Computed values

## In3GaP3As (Pmm2, No. 25)
DFT-LDA results
remark: doubtful: it includes the strain energy of another functional's geometry
heat of formation: -0.23 eV per atom

## WMo3S6Te2 (P3m1, No. 156)
DFT (PBEsol) results
remark: doubtful: it includes the strain energy of another functional's geometry
heat of formation: -0.71 eV per atom

## MgCd3S4 (P-43m, No. 215)
PBEsol+D3(BJ) results
remark: doubtful: it includes the strain energy of another functional's geometry
heat of formation: -0.90 eV per atom

## Ag3UO4 (I4/mmm, No. 139)
DFT (r2SCAN) results
heat of formation: -1.55 eV per atom

## VPt2Se4Te2 (C2/m, No. 12)
rev-vdW-DF2 results
remark: doubtful: it includes the strain energy of another functional's geometry
heat of formation: -0.34 eV per atom

## Ti3Ge (I4/mmm)
hybrid DFT (HSE06) results
heat of formation: -0.43 eV per atom

## InGa4Sb2P3 (Cm, No. 8)
PET-MAD-S 1.6+D3(BJ) (machine-learned potential) results
heat of formation: -0.32 eV per atom

## Ta2CoAl3 (R-3m)
DFT-LDA results
heat of formation: -0.42 eV per atom

## MnNiO2 (Cmmm, No. 65)
N12 results
heat of formation: -0.87 eV per atom

## CdMg2O3 (P3m1, No. 156)
r2SCAN+rVV10 results
heat of formation: -2.27 eV per atom

## AgCdScSe3 (Cm, No. 8)
r2SCAN+D3(BJ)-ATM results
heat of formation: -0.98 eV per atom

## AgAu2Cu2 (C2/m, No. 12)
optB88-vdW results
remark: doubtful: it includes the strain energy of another functional's geometry
heat of formation: -0.01 eV per atom

## Ni3InSi2 (P6/mmm, No. 191)
MACE-MPA-0 (machine-learned potential) results
heat of formation: -0.39 eV per atom

## Ba8SiGe3O16 (Pm, No. 6)
DFT-LDA results
remark: doubtful: it includes the strain energy of another functional's geometry
heat of formation: -2.94 eV per atom

## Cd2Mg2STeSe2 (Amm2, No. 38)
DFT (r2SCAN) results
heat of formation: -1.04 eV per atom

## Zn6Te5O (Pm, No. 6)
SOGGA results
heat of formation: -0.39 eV per atom

## Cs6Au4BrCl (I4/mmm, No. 139)
hybrid DFT (HSE06) results
heat of formation: -0.83 eV per atom

## Cs3Li2Cl5 (Imm2, No. 44)
PET-OMAD-S (machine-learned potential) results
heat of formation: -1.95 eV per atom

## ZrMo2N3 (P4/mmm)
hybrid DFT (HSE06) results
remark: doubtful: it includes the strain energy of another functional's geometry
heat of formation: -0.57 eV per atom

## Al5Bi2AsSe3 (Pmm2, No. 25)
hybrid DFT (HSE06) results
heat of formation: -0.52 eV per atom

## TaW2CN2 (Amm2, No. 38)
LAK results
remark: doubtful: it includes the strain energy of another functional's geometry
heat of formation: -0.38 eV per atom

## Sr2Zn3O5 (Immm, No. 71)
DFT-LDA results
remark: doubtful: it includes the strain energy of another functional's geometry
heat of formation: -2.22 eV per atom

## half-Heusler MgCuSn
AM05+SOC results
heat of formation: -0.17 eV per atom

## CaAg2SeTe (P3m1, No. 156)
PET-OMAD-S (machine-learned potential) results
heat of formation: -0.74 eV per atom